* α-cristobalite SiO2(101) with 4.9 single silanols per nm², Br atom (bonded to Ta; Br-Ta 2.48 Å; one of 4 alike) of intact adsorbed TaBr5, coverage 0.61 per nm²: PBEsol ΔSCF on r2SCAN+rVV10 geometries (remark: its lab check passed, but had no case like this) core-level Br 3d5/2 binding energy (from the vacuum level of the adsorbate-free surface, calibrated to one measured line) 74.63 eV
* β-Si3N4(0001) slab with 6.0 F and 6.0 NH per nm² on its surface, Br atom (bonded to Hf; one of 4 alike) of intact adsorbed HfBr4, coverage 0.67 × 10¹⁴ cm⁻²: PBEsol ΔSCF on r2SCAN+rVV10 geometries (remark: its lab check passed, but had no case like this) core-level Br 3d5/2 binding energy (from the vacuum level of the adsorbate-free surface, calibrated to one measured line) 74.86 eV